Computed values

## 3C-silicon carbide, chlorine dopant on a carbon site, +3 charge state, excluding phonon scattering by free carriers
PBEsol (partly with r2SCAN force constants) + T-matrix and Boltzmann transport results
remark: the same calculation in r2SCAN missed its lab check on dopants that give free carriers; the defect's scattering is probably a little low; may not be converged in the phonon mesh; from a small supercell, whose images affect the defect strongly
n_defect for a 10% reduction in κL at room temperature: 4.8e+18 cm⁻³
n_defect for a 50% reduction in κL at room temperature: 9.2e+19 cm⁻³